Simulation summary

- transformation of H2O2 plus GeH(OH)3 into H2O plus Ge(OH)4 under aqueous conditions, non-ionized species at 1 mol·L⁻¹ in pure water, solvent not modeled explicitly: LC-ωPBE-D3(BJ)/SMD//B3LYP-D4 (remark: checked against only a few measurements) Gibbs energy of reaction at 25 °C -374.5 kJ/mol
- bare Ru(0001), reaction phenol → C6H5O* + H* (by C-H scission), 1.01 nm² cell: optB88-vdW//r²SCAN+rVV10 (remark: r2SCAN+rVV10 missed its lab check on barriers) activation barrier (from the adsorbed state) 0.88 eV, transition-state energy (relative to the separated reactants) -1.35 eV